Simulation summary

additional lithium atom in the amorphous TiSi₂O₆ matrix, Fermi level at mid-gap
functional: r²SCAN+rVV10 on r²SCAN geometries
remark: not checked against measurements; a learned potential made the glass
minimum-energy charge state q: 1 e

V adatom on a free-standing 1T-ZrS₂ monolayer with a nearest-neighbour S divacancy across the layer, one vacancy in the top and one in the bottom face, where it lands
functional: r²SCAN+rVV10
net Bader charge of V: 1.02 e
Hirshfeld spin population of V, N↑ − N↓: 1.94 Bohr magnetons
M_tot: 3 Bohr magnetons
closest V–S distance: 2.29 Å
closest V–Zr distance: 2.92 Å

sulfur ad-atom on a free-standing InSe sheet one layer thick
functional: r²SCAN+rVV10
remark: not checked against measurements
formation enthalpy of the neutral defect relative to α-S: 1.24 eV

Si(111) with chlorine termination, reaction GeH2(g) + Cl* → GeH2Cl* (insertion in a surface bond) at a surface Si atom, 1.15 nm² cell
functional: r²SCAN+rVV10
Δμz (outward), adsorbed-product state minus pre-step surface: -0.06 e Å

gas-phase ligand-exchange reaction VOCl₃ + AlI₃ → VOCl₂I + AlClI₂
functional: collision-limit rate theory on r²SCAN-D4//ωB97X-D3(BJ)
remark: not checked against measurements; no saddle was found, and the real rate may be far lower
upper-bound log₁₀[k∞(100 °C)/(cm³ molec⁻¹ s⁻¹)]: -9.7
upper-bound log₁₀[k∞(200 °C)/(cm³ molec⁻¹ s⁻¹)]: -9.6
upper-bound log₁₀[k∞(300 °C)/(cm³ molec⁻¹ s⁻¹)]: -9.6
upper-bound log₁₀[k∞(400 °C)/(cm³ molec⁻¹ s⁻¹)]: -9.6

near-interfacial Ga_i defect in an a-Al₂O₃/a-InGa₃Zn₂O₈ stack, 6.8 Å into the amorphous InGa3Zn2O8 from interface 1, bonded to 4 O at charge +3, bonded to 1 In + 3 O at charge +1, Fermi level at the VBM of amorphous InGa3Zn2O8, against α-Ga
functional: r2SCAN
remark: one site in one model; not converged with the cell's size; not checked against measurements
defect formation energy in charge state +3: -6.08 eV
defect formation energy in charge state +1: -1.81 eV

cubic diamond (C), substitutional Cr, charge -1, spin 1/2, about D2d symmetry, nucleus: C with 4 C at 1.54 to 1.56 Å, 2.96 Å from the atom with the most spin, mean of 4 alike
functional: HSE06
smallest-magnitude principal value of the ¹³C hyperfine tensor: -0.75 MHz
A(¹³C) principal value (second largest in magnitude): -0.98 MHz
¹³C hyperfine tensor eigenvalue with the largest absolute value: 1.73 MHz
core spin-polarisation contribution to the ¹³C Fermi contact term: 0.13 MHz

alpha-quartz GeO2 (space group P3121), interstitial H, net spin 1 μB at charge 0 and 0 μB at charge -1
functional: HISS
remark: one charge is never the lowest (negative U); this method missed its lab check
(0/−) thermodynamic transition level above the valence band edge: 5.22 eV
(0/−) thermodynamic transition level below the conduction band edge: 1.69 eV

α-cristobalite SiO2(101) with 4.9 single silanols per nm², reaction O-H* + Ti(NEtMe)4 → O-Ti(NEtMe)3* + HNEtMe (first ligand exchange), 1.63 nm² cell
functional: r²SCAN+rVV10
highest occupied level of the slab relative to the vacuum level before the reaction: -8.31 eV
vacuum-aligned lowest empty level of the slab before the surface reaction: -1.60 eV
vacuum-referenced highest occupied level of the reacted slab once any volatile product has desorbed: -5.14 eV
position of the reacted slab's lowest empty electronic state relative to E_vac after release of any product gas: -1.98 eV

CH₃C(C)O on Si-terminated MnP-type RhSi(011) (cell axes b < a < c) pre-covered with 15.2 Si/nm², 1.58 nm² cell
functional: rev-vdW-DF2
remark: this method missed its lab check on clean surfaces; the surface itself rearranges
formation energy w.r.t. CH₄(g) + H₂O(g) + H₂(g): 2.78 eV
change in adsorbate binding energy from the clean surface (positive = weakened, negative = strengthened): -0.34 eV

amorphous SiOCN containing 11 atomic percent hydrogen (modeled as Si₄₀O₄₀N₁₈C₁₀H₁₄), reaction Si-C + HCl → Si-Cl + H-C of one molecule with one Si-C bond, at one 2.03 Å bond picked for a low transition state, with the attacked Si bonded to 1 O, 1 N and 2 C, and the leaving C to 4 Si at angles of 99°, 115° and 116° to the bond
functional: r²SCAN+rVV10
remark: this method missed its lab check on reaction energies; the glass is a bond-switching model
Gibbs energy of reaction ΔrG (25 °C, all partial pressures 1 bar): 0.60 eV
Gibbs energy of reaction ΔrG (400 °C, all partial pressures 1 bar): 1.22 eV
Gibbs energy of reaction ΔrG (900 °C, all partial pressures 1 bar): 2.02 eV

In-Zn-O in the amorphous phase (In:Zn at. ratio 2:1), In atom (bonded to 6 O at 2.10 to 2.54 Å), defect-free, quenched sample 5
functional: LAK on r²SCAN geometries
remark: such values missed their lab check, which had only other elements; a learned potential made the glass
C_Q (e²qQ/h) of ¹¹⁵In: 170 MHz